monoclinic Be₂Si₂As₃P (C2, #5) (absolute temperature 300 K) was studied in DFT-r2SCAN, where its wavenumber below which vibrational modes carry 50% of the heat current equals 79 1/cm and its wavenumber below which vibrational modes carry 90% of the heat current equals 139 1/cm.

Within r2SCAN+rVV10, PbSnS3 (Pnma) (at 600 K) is found to have a wavenumber below which vibrational modes carry 50% of the heat current of 32 1/cm and a wavenumber below which vibrational modes carry 90% of the heat current of 131 1/cm.

Within r2SCAN+rVV10, Cs2PbO2 (P-1) (at 300 K) is found to have a wavenumber below which vibrational modes carry 50% of the heat current of 21 1/cm and a wavenumber below which vibrational modes carry 90% of the heat current of 223 1/cm.

Within r2SCAN+rVV10, rhombohedral Ca₃EuBr₈ (R-3m, #166) (absolute temperature 300 K) is found to have a wavenumber below which vibrational modes carry 50% of the heat current of 55 1/cm and a wavenumber below which vibrational modes carry 90% of the heat current of 94 1/cm.

monoclinic Y₂IrO₆ (P2₁/c, #14) (absolute temperature 300 K) was studied in DFT-r2SCAN, where its wavenumber below which vibrational modes carry 50% of the heat current equals 50 1/cm and its wavenumber below which vibrational modes carry 90% of the heat current equals 151 1/cm.

Within r2SCAN+U, orthorhombic Cs₂CoSiO₄ (Cmc2₁, #36) (absolute temperature 300 K) is found to have a wavenumber below which vibrational modes carry 50% of the heat current of 34 1/cm and a wavenumber below which vibrational modes carry 90% of the heat current of 206 1/cm.

orthorhombic Ti₅Ge₄ (Pnma, #62) (absolute temperature 300 K) was studied in DFT-r2SCAN, where its wavenumber below which vibrational modes carry 50% of the heat current equals 69 1/cm and its wavenumber below which vibrational modes carry 90% of the heat current equals 155 1/cm.

Within DFT-r2SCAN, La3BS6 (Cmc21) (at 300 K) is found to have a wavenumber below which vibrational modes carry 50% of the heat current of 36 1/cm and a wavenumber below which vibrational modes carry 90% of the heat current of 103 1/cm.